Simulation summary

At the DD-PBE0 on HSE06 geometries level, a Si-for-Hf substitution next to a Ti-for-Hf substitution in monoclinic hafnium(IV) oxide (charge +1, spin 1/2, about C1 symmetry, nucleus: Hf with 7 O at 2.01 to 2.35 Å, 2.35 Å from the atom with the most spin) (remark: a lower, rearranged state exists) shows a ∫(ρ↑ − ρ↓) dV over the atom's Voronoi cell of -0.013 electrons.
According to r2SCAN on HSE06 geometries, a vanadium-for-Si substitution next to a missing Si atom in 4H-carborundum (4H polytype, charge -2, spin 1/2, on the hexagonal site of Si and the quasi-cubic site of Si, about C1 symmetry, nucleus: C with 4 Si at 1.87 to 1.91 Å, 2.93 Å from the atom with the most spin) (remark: the ground state is unsure) has a ∫(ρ↑ − ρ↓) dV over the atom's Voronoi cell of 0.029 electrons.